{"formula": "H(ads) on the (Al,Ru)-terminated (110) face of RuAl", "case": "H coverage 10.5 atoms/nm² (8 per cell), most weakly bound adatom at its most stable site, the rest staying adsorbed", "xc": "rev-vdW-DF2", "vibrational frequency of H in the fixed host (lowest of three modes) [cm⁻¹]": 518, "vibrational frequency of H in the fixed host (middle of three modes) [cm⁻¹]": 583, "vibrational frequency of H in the fixed host (highest of three modes) [cm⁻¹]": 1857}
{"formula": "ZrSi2", "sg": "Cmcm", "case": "Li on Zr's site, rich limits set by the pure elements or spontaneous vacancies, ignoring other compounds", "xc": "optB86b-vdW on r²SCAN geometries", "remark": "not checked against measurements", "solution energy (Zr-rich, Li from bulk Li) [eV]": 2.36, "solution energy (Si-rich, Li from bulk Li) [eV]": 0.35}
{"formula": "NbSi2", "sg": "P6222, no. 180", "case": "H_{i} diffusion", "xc": "PBEsol on rescaled r²SCAN geometries", "remark": "not checked against measurements", "migration barrier for diffusion in three dimensions (without zero-point energy) [eV]": 0.49, "migration barrier for diffusion in three dimensions (with zero-point energy from r2SCAN) [eV]": 0.48}
{"formula": "amorphous indium gallium zinc oxide with an atomic ratio of In:Ga:Zn = 1:2:1", "case": "O atom (bonded to 1 In and 2 Ga at 1.81 to 2.13 Å), sample 5, generated by quenching, no defect introduced", "xc": "r²SCAN", "remark": "such values missed their lab check; a learned potential made the glass", "quadrupole coupling C_Q of ¹⁷O [MHz]": 4.24, "field-gradient asymmetry η": 0.49}
{"formula": "otherwise clean GaAs(111)A-2×2", "case": "reaction C2H5* + H* → C2H6(g) (recombinative desorption) at two bonded surface atoms (Ga-C2H5 and As-H), 1.66 nm² cell", "xc": "HSE06-D3(BJ)//r²SCAN+rVV10", "remark": "not checked against measurements", "reaction energy (to the separated products) [eV]": -0.36, "reaction energy (to the adsorbed products, before desorption) [eV]": -0.65, "desorption energy of the gaseous product [eV]": 0.29}
{"formula": "Al(dmap)Cl2 adsorbed on Al/Cu-terminated η2-CuAl(001) (axes b < c < a)", "case": "dmap: 1-dimethylamino-2-propoxide", "xc": "rev-vdW-DF2", "remark": "this method missed its lab check", "adsorption energy (negative if bound) [eV]": -2.01, "formation energy (against Al(s), CH4(g), H2O(g), NH3(g), HCl(g) and H2(g)) [eV]": -1.51}
{"formula": "amorphous gallium-zinc oxide (2:1 Ga:Zn)", "case": "O atom (bonded to 2 Ga and 1 Zn; 3.33 Å from the defect) at interstitial H (charge -1; as a hydroxyl; nearest metals Ga at 2.4 Å, Zn at 2.5 Å, Zn at 2.6 Å, Zn at 2.6 Å and Ga at 2.7 Å)", "xc": "r²SCAN", "remark": "not checked against measurements; a learned potential made the glass; metals trap two of the electrons; includes a lasting rearrangement of the glass; without the cell's charged background, about 0.2 eV higher per unit of positive charge; with the core hole its sign may differ", "initial-state O 1s binding-energy shift (relative to its element's mean in the defect-free film) [eV]": 0.21, "initial-state O 1s binding-energy shift (relative to the same atom without the defect) [eV]": 0.19}
{"formula": "aqueous cleavage of the Si-B bond of SiF3-BH3⁻ (a cluster model of boron-doped silicon) by F⁻", "case": "3 additional explicit water molecules, 1 M etchant, associative mechanism", "xc": "ωB97M-V/SMD//B3LYP-D4", "remark": "this method missed its lab check; continuum solvation is poor at so high a charge", "Gibbs energy of the product complex relative to the separated reactants (25 °C) [kJ/mol]": -68.5}
{"formula": "amorphous In-Zn oxide (In:Zn = 2:1)", "case": "O atom (bonded to 4 In; 2.42 Å from the defect) at interstitial H (charge -1; as H on metal; nearest metals In at 1.8 Å, In at 2.1 Å, In at 2.4 Å, Zn at 3.0 Å and Zn at 3.1 Å)", "xc": "r²SCAN", "remark": "not checked against measurements; a learned potential made the glass; usually not the lowest form at this charge; without the cell's charged background, about 0.2 eV higher per unit of positive charge; with the core hole its sign may differ", "initial-state O 1s binding-energy shift (relative to its element's mean in the defect-free film) [eV]": -0.26, "initial-state O 1s binding-energy shift (relative to the same atom without the defect) [eV]": -0.19}
{"formula": "the aqueous cleavage of the Si-O bond of Si(CH3)(OH)2-OSiH3 (a cluster model of a low-k organosilicate) by water", "case": "6 further explicit waters, in pure water, an alternative to the lowest path found, direct path with no adduct", "xc": "ωB97M-V/C-PCM//B3LYP-D4", "remark": "this method missed its lab check", "Gibbs energy barrier at 25 °C (largest rise from the reactants or any minimum reached first) [kJ/mol]": 113.4}
{"formula": "an adlayer of cod on Al/Cu-terminated θ-CuAl2(101)", "case": "1.41 nm² cell, cod: 1,5-cyclooctadiene", "xc": "rev-vdW-DF2", "work function (2.8 per nm²) [eV]": 4.30, "mean Bader charge per adsorbate (2.8 per nm²) [e]": -1.01, "work function (3.6 per nm²) [eV]": 4.06, "mean Bader charge per adsorbate (3.6 per nm²) [e]": -0.94}
{"formula": "regular Ge-Ge bond decorated with 2 H near the Ge(001)/GeO2 interface", "case": "1.1 Å on the germanium side of interface no. 1", "xc": "HSE06", "remark": "one site in one model; the passivant doesn't stay bonded at the defect; its depth differs with its charge; this method missed its lab check", "transition level above valence band of Ge (+2/0) [eV]": 0.19}
{"formula": "the gas-phase protolysis TiF4 + CH3SH → Ti(CH3S)F3 + HF", "xc": "PBE0-D3(BJ)//ωB97X-D3(BJ)", "remark": "the same calculation in ωB97M-V missed its lab check on transition metals' reaction enthalpies", "reaction enthalpy at 298 K [kJ/mol]": 73.9}
{"formula": "gas-phase protolysis W((CH3)3CN)2(N(CH3)2)2 + N2H4 → W((CH3)3CN)2(N(CH3)2)(NH2NH) + HN(CH3)2", "xc": "PBE0-D3(BJ)//ωB97X-D3(BJ)", "remark": "the same calculation in ωB97M-V missed its lab check on transition metals' reaction enthalpies", "reaction enthalpy at 298 K [kJ/mol]": 3.5}
{"formula": "RuSi", "sg": "Pm-3m, no. 221", "case": "Ta_{i} diffusion", "xc": "r²SCAN", "magnetic moment of Ta (in the lowest state) [μB]": 0, "relaxation volume (in the lowest state) [Å³]": 32.6, "shortest Ta-Si distance (in the lowest state) [Å]": 2.61, "shortest Ta-Ru distance (in the lowest state) [Å]": 2.66}
{"formula": "Sc/V-codoped HfO2 in the antipolar Pbca phase, 9.38 cation% Sc and 9.38 cation% V", "case": "fully relaxed, single Hf26Sc3V3O64 SQS", "xc": "LDA", "remark": "not checked against measurements", "theoretical band gap (counting any defect levels) [eV]": 1.7}
{"formula": "second transition state in the aqueous cleavage of the Ga-N bond of GaCl2(H2O)-NHGa(OH)2(H2O) (a cluster model of GaN) by H2O2 (keeping its O-O bond)", "case": "3 further explicit waters, etchant at 1 mol/L, a path on which the metal first binds the new group; at this point: Ga-N breaks", "xc": "ωB97M-V/SMD//B3LYP-D4", "Ga-N Wiberg bond order (bond to the leaving group)": 0.19, "intrinsic atomic orbital charge on the central Ga [e]": 1.00, "intrinsic atomic orbital charge on the leaving N [e]": -0.97}
{"formula": "C-doped BP (F-43m, 3.12% of P sites substituted, 1.3×10²¹ cm⁻³)", "case": "periodically repeated neutral dopants, lattice constants fixed at the undoped r2SCAN values, no SOC", "xc": "HSE06 on r²SCAN geometries", "remark": "this method missed its lab check", "theoretical change in the band gap on doping (between the host-like band edges) [eV]": -0.046}
{"formula": "the reaction TiF4* → TiF3* + F* on Si-terminated C54-TiSi2(111) precovered with 5.9 I per nm²", "case": "1.36 nm² cell", "xc": "RPBE//rev-vdW-DF2", "remark": "the layer has a lower arrangement that the search missed; the surface itself rearranges; a lower path, on which other bonds change too, may exist; DFT didn't follow the whole path", "energy of the transition state relative to the gas-phase reactant [eV]": 3.34, "energy of the transition state less that on the clean surface, both relative to the gas [eV]": 2.66}
{"formula": "oxygen vacancy (V_O) close to the interface between amorphous La2O3 and amorphous HfO2", "case": "d = 2.3 Å from interface 1 into a-La2O3, local coordination 4 × La", "xc": "HSE06", "remark": "one site in one model; the glass itself may hold the carrier; this method missed its lab check; includes rebonding", "vertical level above valence band of amorphous La2O3 (charge 0 to -1) [eV]": 4.91, "relaxation energy after the vertical transition (charge 0 to -1) [eV]": 0.84, "vertical level above valence band of amorphous La2O3 (charge -1 to 0) [eV]": 3.38, "relaxation energy after the vertical transition (charge -1 to 0) [eV]": 0.69, "mass-weighted displacement ΔQ between the charge states (0/-1) [amu^½ Å]": 9.6}
{"formula": "[Zr(C3H2O4)(OH)(H2O)4]+ (solvent: water)", "case": "pentagonal bipyramidal, singlet, ligand bound by 2 carboxyl O; ligand, in any protonation state: malonate", "xc": "ωB97M-V/SMD//B3LYP-D4 with 12 explicit outer waters", "total intrinsic atomic orbital charge on the outer waters [e]": 0.40}
{"formula": "reaction RuCp2(g) + 25/3 O3(g) → Ru(s) + 10 CO2(g) + 5 H2O(g)", "xc": "rev-vdW-DF2", "remark": "this method missed its lab check, putting depositions too far uphill", "electronic reaction energy [eV]": -63.68, "reaction free energy with each gas at 1 bar (200 °C) [eV]": -67.07, "reaction free energy with each gas at 1 bar (300 °C) [eV]": -67.87, "reaction free energy with each gas at 1 bar (400 °C) [eV]": -68.65}
{"formula": "TS of the ligand exchange WH(CH3)5(g) + SiH4(g) → WH2(CH3)4(g) + SiH3CH3(g)", "case": "singlet reaction channel", "xc": "ωB97X-D3(BJ)", "W-C distance (breaking bond) [Å]": 2.56, "W-C Mayer bond order (breaking bond)": 0.29, "Si-H distance (breaking bond) [Å]": 2.27, "Si-H Mayer bond order (breaking bond)": 0.08, "W-H distance (forming bond) [Å]": 1.68, "W-H Mayer bond order (forming bond)": 0.84}
{"formula": "amorphous In2O3", "case": "O atom (bonded to 3 In; 3.71 Å from the defect) at interstitial H (charge -1; as a hydroxyl; nearest metals In at 2.4 Å, In at 2.6 Å, In at 2.6 Å, In at 2.9 Å and In at 2.9 Å)", "xc": "r²SCAN", "remark": "not checked against measurements; a learned potential made the glass; it may ionize in a larger cell; metals trap two of the electrons, and in HSE06 such forms are almost never as stable as charge +1; includes a lasting rearrangement of the glass; without the cell's charged background, about 0.2 eV higher per unit of positive charge; with the core hole its sign may differ", "initial-state O 1s binding-energy shift (relative to its element's mean in the defect-free film) [eV]": 0.12, "initial-state O 1s binding-energy shift (relative to the same atom without the defect) [eV]": -0.02}
{"formula": "Ga3AlP4", "sg": "P-43m", "case": "Ge on Al's site, an ordered alloy", "xc": "HSE06", "distance from the Ge atom to its nearest neighbour, P (charge +1) [Å]": 2.34, "displacement of the Ge atom from the lattice site (charge +1) [Å]": 0.00}
{"formula": "hydroxylated α-Al2O3(0001) slab bearing 15.3 bridging OH per square nanometer of surface", "case": "band of the rock of CH3 bonded to O (4 modes per cell) at the reacting site after the step O-H* + SiPh(OMe)3 → O-SiPh(OMe)2* + MeOH, computational cell 1.4 nm² in area", "xc": "rev-vdW-DF2", "remark": "not checked against measurements; the product may have lower forms", "infrared intensity (per cell, field normal to the surface) [km/mol]": 9.2}
{"formula": "individual Ni adatom on Cu(110) at +1.5% (tensile) in-plane biaxial strain", "xc": "RPBE", "remark": "the same calculation in r2SCAN+rVV10 missed its lab check on metal adatoms; the adatom is metastable, as it's lower once it enters or rearranges the surface", "adsorption energy from the free atom (negative if bound) [eV]": -3.273}
{"formula": "monoclinic HfO2", "sg": "P21/c, no. 14", "case": "indium–fluorine defect pair (In_{Hf}–F_{O}), O sublattice position coordinated by 3 Hf atoms, mean separation 2.08 Å, total spin magnetization 1 μB (charge state -1), 0 μB (charge state -2)", "xc": "DD-r²SCAN", "remark": "one charge is never the lowest (negative U); it has rearranged away from the named sites; one vibration describes it poorly; such values missed their lab check", "Huang Rhys factor (charge -1, from the geometry of charge -2)": 93, "effective phonon energy (charge -1, along the -1/-2 configuration coordinate) [meV]": 23, "effective phonon energy (charge -2, along the -1/-2 configuration coordinate) [meV]": 25}
{"formula": "amorphous indium-gallium oxide (1:5 In:Ga)", "case": "O atom (neighbours Ga at 1.80 Å (which has 4 O), Ga at 1.95 Å (5 O), Ga at 2.12 Å (4 O); 2.65 Å from the defect) at an O vacancy holding one H (charge 0; as H on metal; the missing O was bonded to 1 In and 2 Ga; nearest metals Ga at 1.8 Å, Ga at 2.2 Å, In at 2.2 Å, Ga at 2.9 Å and Ga at 3.3 Å)", "xc": "HSE06 on r²SCAN geometries", "remark": "not checked against measurements; a learned potential made the glass; it may ionize in a larger cell; this form is never the stable one in HSE06", "isotropic ¹⁷O hyperfine coupling [MHz]": -34.2, "principal ¹⁷O hyperfine value (smallest in size) [MHz]": -26.7, "principal ¹⁷O hyperfine value (middle in size) [MHz]": -26.9, "principal ¹⁷O hyperfine value (largest in size) [MHz]": -48.9}
{"formula": "ordered Hf0.5Zr0.5O2", "sg": "P21, no. 4", "case": "gadolinium dopant on a hafnium site, ordered alloy, chemical potentials referenced to the elemental phases", "xc": "rev-vdW-DF2 with HSE06 band edges", "remark": "the guest's 4f shell is frozen; not checked against measurements", "formation energy with Fermi level in mid gap [eV]": 1.00, "most stable charge with Fermi level in mid gap [e]": -1}
{"formula": "H atom transfer from adsorbed CHCHNH2 to the Al-terminated NiAl(100) surface, leaving CHCHNH*", "xc": "r²SCAN+rVV10//rev-vdW-DF2", "remark": "the same calculation in rev-vdW-DF2 missed its lab check", "activation barrier from the adsorbed reactant [eV]": 1.30}
{"formula": "gas-phase protonolysis of CpRu(CO)2Et by CH3CH2OH, giving Ru(CH3CH2O)(C2H5)(CO)2 and CpH", "xc": "ωB97X-D3(BJ)", "Ru-C distance (reacting bond in the first reactant) [Å]": 2.25, "Ru-C Mayer bond order (reacting bond in the first reactant)": 1.82, "Hirshfeld charge on the Ru in the first reactant [e]": 0.33, "H-O distance (reacting bond in the second reactant) [Å]": 0.96, "H-O Mayer bond order (reacting bond in the second reactant)": 0.98}